compound, space group, theory, remark, largest atomic moment [μB], magnetisation [T], lead of parallel spins over the best other order [meV per magnetic atom]
FeAl₇(BAs₄O₁₆)(AsO₄)₅, C2, r2SCAN+U, the magnetic order is undecided, 3.82, 0.08, 0.0